[ωB97X-D3(BJ)] gaseous Sn(OEt)4⁺, doublet, rearranged, cation of: tetraethoxotin: Hirshfeld charge on the Sn atom = 0.82 e, Hirshfeld spin population on the Sn atom = 0.03